DFT results

r²SCAN run on GeS3 (Pna2_1) finished: net magnetization = 0.0 μB/atom
r2SCAN+U run on Fe3In2O6 (P-1) finished: atomic volume = 12 Å³ per atom
r2SCAN+rVV10 run on InSe (C2/m) finished: theoretical min. direct gap = 1.66 eV [measured: InSe (rhombohedral, R3m): smallest direct gap = 1.35 eV]
r²SCAN run on TiTa2WReB4C3 (P3m1) finished: ΔEf = -0.6 eV atom⁻¹
r2SCAN+U+rVV10 run on Cs3FeI5 (Cmmm) finished: mass density = 4.50 g cm⁻³, ΔE vs. competing phases = 41 meV per atom
r2SCAN+U run on ScVO(PO4) (C2/c) finished: B0 = 160 GPa
r2SCAN+rVV10 run on CoSb2Te5 (P1) finished: net magnetization = 0.0 μB/atom
r²SCAN run on Mn2Fe3Ge (P6_3/mmc), (11-22) surface finished: surface energy = 1.8 J/m²
r²SCAN run on LaF3 (Pm-3n) finished: B0 = 139 GPa [measured: LaF3 (phase not stated): bulk modulus = 160.5 GPa (high-pressure phase)]
r²SCAN run on SrScZrAs3 (P2_1/m) finished: net magnetization = 0.0 μB/atom
r2SCAN+rVV10 run on Au2(O2)F6 (Ibam) finished: mass density = 5.79 g cm⁻³, ΔE vs. competing phases = 23 meV per atom, atomisation energy per atom = 2.78 eV atom⁻¹
r²SCAN run on Gd3Ni2Pb (Pmmn) (remark: the magnetic order is undecided) finished: maximum on-site magnetic moment = 7.31 μB, saturation magnetisation μ_0M_s = 0.00 T, magnitude of the spin polarisation P at the Fermi energy = 0.00 %, lowest energy among non-FM spin configurations, referenced to FM = -4 meV per magnetic atom
r²SCAN run on Sr3YTiO6 (R-3c) finished: B0 = 112 GPa
r²SCAN run on TiPtCu2 (Pnma) finished: net magnetization = 0.0 μB/atom
r²SCAN run on Sr2TeO5 (I-4) finished: mass density = 4.89 g cm⁻³, ΔE vs. competing phases = 179 meV per atom, atomisation energy per atom = 4.66 eV atom⁻¹
r²SCAN run on Ta3B (R-3c) finished: atomic volume = 16 Å³ per atom
r²SCAN run on Zr2FeZn (Fm-3m) finished: modulus of rigidity (G) = 44 GPa, tensile modulus = 117 GPa
r2SCAN+rVV10 run on Mn3AgAsTe2 (P4/nmm) finished: maximum on-site magnetic moment = 4.17 μB, saturation magnetisation μ_0M_s = 0.00 T, lowest energy among non-FM spin configurations, referenced to FM = -379 meV per magnetic atom
r²SCAN run on HfNbNi2 (Pm) finished: mass density = 11.02 g cm⁻³, ΔE vs. competing phases = 56 meV per atom, atomisation energy per atom = 5.84 eV atom⁻¹, DOS(EF) = 0.74 per eV per atom
r²SCAN run on Ni2CuSi4 (R-3m) finished: net magnetization = 0.0 μB/atom
G₀W₀@HSE06 run on CaMn2F6 (P-3m1), start: HSE06 finished: G0W0 quasiparticle band gap with an HSE06 starting point = 8.22 eV, minimum direct quasiparticle gap within a single spin channel (G_0W_0, HSE06 starting point) = 8.23 eV, spin splitting of the conduction band edge (HSE06+G0W0) = 0.00 eV, valence band edge spin splitting (HSE06+G0W0) = 0.00 eV
r²SCAN run on Ni2Pd3Cu3 (P4mm) finished: mass density = 10.33 g cm⁻³, ΔE vs. competing phases = 49 meV per atom, atomisation energy per atom = 4.20 eV atom⁻¹, DOS(EF) = 0.54 per eV per atom
r²SCAN run on TmB12C2 (Imma), (110) surface finished: electron work function = 4.4 eV
r²SCAN run on BaPt2Si2 (I4/mmm) finished: ΔEf = -0.9 eV atom⁻¹